DFT results

single interstitial Ga atom in a-La$_{2}$Si$_{2}$O$_{7}$, q = +3 e, Fermi level in mid-gap, arithmetic mean over the global-minimum sites of the cells | HSE06 on r2SCAN geometries (remark: not checked against measurements; a learned potential made the glass) | solution energy (against a free Ga atom) -3.51 eV
copper (Cu) (space group Fm$\bar{3}$m, cubic), $\mathrm{La_{Cu}}$ | r2SCAN (remark: not checked against measurements) | solution energy (against bulk La) 2.13 eV
IrO2 (space group P42/mnm), interstitial C, most stable site, C taken from diamond | r2SCAN+rVV10 on rescaled r2SCAN geometries (remark: not checked against measurements) | solution energy (without zero-point energy) 3.94 eV
single interstitial Be atom in a-WSi$_{2}$, relaxation started from the biggest holes in the network, averaged over sites | PBEsol on r2SCAN geometries (remark: not checked against measurements; a learned potential made the glass; the glass settled further at some sites) | solution energy (against bulk Be) -0.13 eV
molybdenum mononitride (MoN) (space group Pnma, orthorhombic), C at a vacancy trap on the Mo sublattice, 1 N adjacent to C, host N shifted off the ideal sites, including the cost of creating the vacancy, reference states: diamond for C, pure Mo for the removed atom | PBEsol on rescaled r2SCAN geometries (remark: not checked against measurements; the defect's cell may have distorted, which slightly raises its energy) | solution energy (without zero-point energy) 4.06 eV
TiSi$_{2}$O$_{6}$ glass, one Kr atom, site of lowest insertion energy in one supercell, nearest atom of the unperturbed glass 3.05 Å from its center, tightest contact Kr–O 3.16 Å | r2SCAN+rVV10 (remark: not checked against measurements; a learned potential made the glass) | solution energy (from the free gas, negative if bound) -0.28 eV | zero-point correction to the solution energy 0.01 eV
single interstitial Cr atom in a-Si$_{3}$N$_{4}$, q = +2 e, Fermi level in mid-gap, arithmetic mean over the global-minimum sites of the cells | PBEsol on r2SCAN geometries (remark: not checked against measurements; a learned potential made the glass; the guest binds to a flaw of the glass in some cells; the glass settled further in some cells) | solution energy (against bulk Cr) 1.62 eV | solution energy (against a free Cr atom) -3.13 eV
Al$_{3}$Ru$_{2}$ (space group I4/mmm, tetragonal), $\mathrm{Zn_{Ru}}$, rich limits from the elemental reference phases or the onset of spontaneous vacancy formation, neglecting secondary compound phases | RPBE on r2SCAN geometries (remark: not checked against measurements) | solution energy (Ru-rich, Zn from bulk Zn) 1.58 eV | solution energy (Al-rich, Zn from bulk Zn) -0.11 eV
iridium monosilicide (IrSi) (space group Pnma, orthorhombic), $\mathrm{Na_{Si}}$, rich limits from the elemental reference phases or the onset of spontaneous vacancy formation, neglecting secondary compound phases | r2SCAN (remark: not checked against measurements; may not be converged with the cell's size) | solution energy (Ir-rich, Na from bulk Na) 2.14 eV | solution energy (Si-rich, Na from bulk Na) 3.60 eV
Al$_{3}$Ni$_{2}$ (space group P$\bar{3}$m1, trigonal), $\mathrm{Sb_{Al}}$, energetically preferred site among the inequivalent ones | optB86b-vdW on r2SCAN geometries (remark: not checked against measurements) | solution energy (against bulk Sb and bulk Al) 0.91 eV
Hf (space group P63/mmc), interstitial Fe | PBEsol on r2SCAN geometries (remark: not checked against measurements) | solution energy (against bulk Fe) 1.43 eV
trimolybdenum silicide (Mo$_{3}$Si) (space group Pm$\bar{3}$n, cubic), $\mathrm{Ca_{Mo}}$, rich limits from the elemental reference phases or the onset of spontaneous vacancy formation, neglecting secondary compound phases | RPBE on r2SCAN geometries (remark: not checked against measurements) | solution energy (Mo-rich, Ca from bulk Ca) 2.93 eV | solution energy (Si-rich, Ca from bulk Ca) 2.53 eV